Computed values

Compound	Symmetry	System	Theory	Volume per atom [Å³ per atom]
Sn6Ge5Si	P3m1	-	r2SCAN	28.6
BaPdAgBiSb	Pma2	at 3 GPa	r2SCAN	25.6